Computed values

amorphous In-Ga mixed oxide with a molar In-to-Ga ratio of 1:5, metal with a share of the trapped electrons at interstitial H (charge -1; with two electrons trapped on metals) by LAK ΔSCF on r²SCAN geometries (remark: not checked against measurements; a learned potential made the glass; some sites may ionize in a larger cell; some sites aren't minima in HSE06; most sites include a lasting rearrangement of the glass; most sites are probably less stable than at charge +1) => Ga 2p binding energy shift scatter (1σ, 35 sites where the selected atom is Ga) 0.27 eV
amorphous phase of In-Ga-Zn-O with 3:2:1 cation stoichiometry, metal with a share of the trapped electrons at interstitial H (charge -1; with two electrons trapped on metals) by LAK ΔSCF on r²SCAN geometries (remark: not checked against measurements; a learned potential made the glass; most sites may ionize in a larger cell; some sites aren't minima in HSE06; some sites include a lasting rearrangement of the glass; most sites are probably less stable than at charge +1) => Ga 2p binding energy shift scatter (1σ, 5 sites where the selected atom is Ga) 0.38 eV